tetragonal CuBe4 [I4/m, no. 87], spin-orbit: if heavy
functional: r2SCAN
logarithmically averaged phonon energy ħω_log: 37.9 meV
intrinsic London penetration depth from r²SCAN, with any correction for spin-orbit coupling: 32 nm
r2SCAN superconducting coherence length in the clean limit, including any spin-orbit correction: 767 nm
superconducting gap variation across the Fermi surface (r2SCAN, SOC-corrected where applicable): 54 %
λ⟨ω²⟩ (r2SCAN, with any SOC correction): 1050 meV²